Simulation summary

At the r2SCAN+rVV10 level, Fm-3m RbF(100) on Pbam Ca2SnO4(010), fit 2 shows a work of separation of 0.732 J m⁻², a smallest cross-interface atomic separation of 2.29 Å and an interfacial dipole energy of -1.72 eV.
According to r2SCAN+rVV10, bilayer MnSb2Te4 (remark: this method failed a lab check: work of separation) has a work of separation of 0.316 J m⁻².
According to r2SCAN+rVV10, SrP(10-10) [P-62m] with an Au(110) [Fm-3m] overlayer (remark: this method failed a lab check: work of separation) has a work of separation of 2.08 J m⁻².
At the r2SCAN+rVV10 level, Mo(110) [Im-3m] with a Pd(110) [Fm-3m] overlayer, fit 3 shows a work of separation of 4.50 J m⁻², a smallest cross-interface atomic separation of 2.44 Å and a contact potential of 0.234 eV.
According to r2SCAN+rVV10, Zr3GeO8(001) [I-42m] with a GaF3(01-12) [R-3c] overlayer has a work of separation of 1.50 J m⁻², a smallest cross-interface atomic separation of 1.90 Å and an interfacial dipole energy of 1.89 eV.
According to r2SCAN+rVV10, ZnGa2O4(110) [Fd-3m] with an Al(110) [Fm-3m] overlayer, fit 3 (remark: this method failed a lab check: work of separation) has a work of separation of 2.23 J m⁻².
According to r2SCAN+rVV10, Fm-3m HfC(100) on Imm2 Cu2SnTe3(010) has a work of separation of 1.00 J m⁻², a smallest cross-interface atomic separation of 1.91 Å and a contact potential of -0.371 eV.
At the r2SCAN+rVV10 level, Rh(100) [Fm-3m] with a WC(10-10) [P-6m2] overlayer, fit 2 shows a work of separation of 5.18 J m⁻², a smallest cross-interface atomic separation of 1.98 Å and a contact potential of 0.345 eV.
According to r2SCAN+rVV10, Ni2Si(001) [Pnma] with a TiSi2(111) [Fddd] overlayer, fit 3 has a work of separation of 3.44 J m⁻², a smallest cross-interface atomic separation of 2.17 Å and a contact potential of 0.00914 eV.
According to r2SCAN+rVV10, AgTcO4(001) [I4_1/a] with a ZnS(100) [F-43m] overlayer has a work of separation of 0.990 J m⁻², a smallest cross-interface atomic separation of 2.10 Å and an interfacial dipole energy of 1.53 eV.
According to r2SCAN+rVV10, P6/mmm LaGa2(0001) on Fm-3m SrF2(111) (remark: this method failed a lab check: work of separation) has a work of separation of 0.873 J m⁻².
At the r2SCAN+rVV10 level, TiO2(112) [I4_1/amd] with a CaTiO3(010) [Pnma] overlayer shows a work of separation of 1.65 J m⁻², a smallest cross-interface atomic separation of 1.86 Å and an interfacial dipole energy of -0.997 eV.
According to r2SCAN+rVV10, ZnS(110) [F-43m] with an YMg(110) [Pm-3m] overlayer (remark: this method failed a lab check: work of separation) has a work of separation of 2.02 J m⁻².
According to r2SCAN+rVV10, Ir(100) [Fm-3m] with a Ca(100) [Fm-3m] overlayer has a work of separation of 3.68 J m⁻², a smallest cross-interface atomic separation of 2.98 Å and a contact potential of -2.86 eV.
At the r2SCAN+rVV10 level, AgScO2(01-12) [R-3m] with a BaF2(110) [Fm-3m] overlayer shows a work of separation of 0.615 J m⁻², a smallest cross-interface atomic separation of 2.16 Å and an interfacial dipole energy of -1.90 eV.
According to r2SCAN+rVV10, RbDyO2(0001) [R-3m] with an AlN(10-10) [P6_3mc] overlayer has a work of separation of 0.317 J m⁻², a smallest cross-interface atomic separation of 3.20 Å and an interfacial dipole energy of 1.42 eV.